First-principles data

Calculations on the reaction Si-N + H2S → Si-SH + H-N of one molecule with one Si-N bond in amorphous hydrogenated silicon carbonitride (a-SiCN:H) containing 39 at.% hydrogen (Si$_{36}$N$_{22}$C$_{28}$H$_{54}$ model) (at one 1.71 Å bond picked for a low transition state, with the attacked Si bonded to 4 N, and the leaving N to 1 H and 2 Si at angles of 112° and 127° to the bond, at the transition state) with r²SCAN+rVV10 (remark: the glass is a bond-switching model; the attacked bond doesn't fully break; a higher saddle may lie on the way; the product is barely a minimum) yield a distance of the departing nitrogen atom from the attacked silicon atom of 1.82 Å, a d(Si–S) between the attacked atom and the S from the molecule of 2.80 Å, a distance between the attacking molecule's sulfur and the transferring hydrogen of 2.26 Å and a separation between the departing nitrogen and the hydrogen being transferred of 1.04 Å.
Calculations on the reaction Si-N + H2 → Si-H + H-N of one molecule with one Si-N bond in Si$_{28}$B$_{24}$N$_{54}$C$_8$H$_{10}$ model of amorphous SiBCN with 8 at.% hydrogen (at one 1.97 Å bond picked for a low transition state, with the attacked Si bonded to 4 N, and the leaving N to 1 B and 3 Si at angles of 82°, 106° and 126° to the bond, in the product) with r²SCAN+rVV10 (remark: the glass is a bond-switching model) yield a distance of the departing nitrogen atom from the attacked silicon atom of 2.83 Å, a distance of the molecule's attacking hydrogen atom from the attacked silicon atom of 1.52 Å, a H···H distance (attacking atom of the molecule to transferred atom) of 1.33 Å and a separation between the departing nitrogen and the hydrogen being transferred of 1.05 Å.
Calculations on the reaction Si-N + HF → Si-F + H-N of one molecule with one Si-N bond in Si$_{40}$O$_{40}$N$_{18}$C$_{10}$H$_{14}$ model of amorphous SiOCN with 11 at.% hydrogen (at one 1.73 Å bond picked for a low transition state, with the attacked Si bonded to 3 O and 1 N, and the leaving N to 1 H and 2 Si at angles of 116° and 116° to the bond, in the product) with r²SCAN+rVV10 (remark: the glass is a bond-switching model) yield a distance of the departing nitrogen atom from the attacked silicon atom of 3.18 Å, a d(Si–F) between the attacked atom and the F from the molecule of 1.60 Å, a distance between the attacking molecule's fluorine and the transferring hydrogen of 2.81 Å and a separation between the departing nitrogen and the hydrogen being transferred of 1.01 Å.
With r²SCAN+rVV10, we obtain for the reaction Si-N + H2O → Si-OH + H-N of one molecule with one Si-N bond in vitreous Si$_4$O$_5$N$_2$ (at one 1.73 Å bond picked as typical, with the attacked Si bonded to 2 O and 2 N, and the leaving N to 3 Si at angles of 131° and 131° to the bond, at the transition state) (remark: a learned potential made the glass; the attacked bond doesn't fully break; a higher saddle may lie on the way) a distance of the departing nitrogen atom from the attacked silicon atom of 1.89 Å, a d(Si–O) between the attacked atom and the O from the molecule of 1.87 Å, a distance between the attacking molecule's oxygen and the transferring hydrogen of 1.48 Å and a separation between the departing nitrogen and the hydrogen being transferred of 1.11 Å.
With r²SCAN+rVV10, we obtain for the reaction Si-N + CH3OH → Si-OCH3 + H-N of one molecule with one Si-N bond in Si$_{44}$N$_{62}$H$_{26}$ supercell representing amorphous SiN:H with 20 at% H (at one 1.79 Å bond picked for a low transition state and for a low product, with the attacked Si bonded to 1 H and 3 N, and the leaving N to 1 H and 2 Si at angles of 109° and 136° to the bond, with the molecule beside it, before it reacts) (remark: the glass is a bond-switching model) a distance of the departing nitrogen atom from the attacked silicon atom of 1.91 Å, a d(Si–O) between the attacked atom and the O from the molecule of 1.86 Å, a distance between the attacking molecule's oxygen and the transferring hydrogen of 1.01 Å and a separation between the departing nitrogen and the hydrogen being transferred of 1.77 Å.
With r²SCAN+rVV10, we obtain for the reaction Si-N + NH3 → Si-NH2 + H-N of one molecule with one Si-N bond in amorphous Hf2Si2O5N2 (at one 1.72 Å bond picked as typical, with the attacked Si bonded to 2 O and 2 N, and the leaving N to 3 Si at angles of 109° and 128° to the bond, with the molecule beside it, before it reacts) (remark: a learned potential made the glass) a distance of the departing nitrogen atom from the attacked silicon atom of 1.76 Å, a d(Si–N) between the attacked atom and the N from the molecule of 1.93 Å, a distance between the attacking molecule's nitrogen and the transferring hydrogen of 1.02 Å and a separation between the departing nitrogen and the hydrogen being transferred of 2.73 Å.
With r²SCAN+rVV10, we obtain for the reaction Si-N + NH3 → Si-NH2 + H-N of one molecule with one Si-N bond in vitreous Si$_2$N$_2$O (at one 1.75 Å bond picked as typical, with the attacked Si bonded to 4 N, and the leaving N to 3 Si at angles of 90° and 151° to the bond, with the molecule beside it, before it reacts) (remark: a learned potential made the glass; other bonds change too) a distance of the departing nitrogen atom from the attacked silicon atom of 1.76 Å, a d(Si–N) between the attacked atom and the N from the molecule of 3.90 Å, a distance between the attacking molecule's nitrogen and the transferring hydrogen of 1.01 Å and a separation between the departing nitrogen and the hydrogen being transferred of 3.70 Å.
Calculations on the reaction Si-N + NH3 → Si-NH2 + H-N of one molecule with one Si-N bond in Si-rich a-SiN:H with 13 at.% H (Si$_{52}$N$_{56}$H$_{16}$ model) (at one 1.78 Å bond picked for a low transition state, with the attacked Si bonded to 3 N and 1 Si, and the leaving N to 3 Si at angles of 103° and 113° to the bond, in the product) with r²SCAN+rVV10 (remark: the glass is a bond-switching model) yield a distance of the departing nitrogen atom from the attacked silicon atom of 2.32 Å, a d(Si–N) between the attacked atom and the N from the molecule of 1.75 Å, a distance between the attacking molecule's nitrogen and the transferring hydrogen of 2.14 Å and a separation between the departing nitrogen and the hydrogen being transferred of 1.03 Å.
Calculations on the reaction Si-N + HF → Si-F + H-N of one molecule with one Si-N bond in amorphous hydrogenated silicon carbonitride (a-SiCN:H) containing 21 at.% hydrogen (Si$_{46}$N$_{32}$C$_{26}$H$_{28}$ model) (at one 1.79 Å bond picked as typical, with the attacked Si bonded to 3 N and 1 C, and the leaving N to 3 Si at angles of 116° and 120° to the bond, in the product) with r²SCAN+rVV10 (remark: the glass is a bond-switching model; the attacked bond doesn't fully break) yield a distance of the departing nitrogen atom from the attacked silicon atom of 2.04 Å, a d(Si–F) between the attacked atom and the F from the molecule of 1.70 Å, a distance between the attacking molecule's fluorine and the transferring hydrogen of 3.29 Å and a separation between the departing nitrogen and the hydrogen being transferred of 1.06 Å.
Calculations on the reaction Si-N + H2 → Si-H + H-N of one molecule with one Si-N bond in amorphous Si3N4 (at one 1.66 Å bond picked for a low transition state and for a low product, with the attacked Si bonded to 4 N, and the leaving N to 2 Si at an angle of 113° to the bond, in the product) with r²SCAN+rVV10 (remark: a learned potential made the glass; the attacked bond doesn't fully break) yield a distance of the departing nitrogen atom from the attacked silicon atom of 1.90 Å, a distance of the molecule's attacking hydrogen atom from the attacked silicon atom of 1.51 Å, a H···H distance (attacking atom of the molecule to transferred atom) of 3.82 Å and a separation between the departing nitrogen and the hydrogen being transferred of 1.01 Å.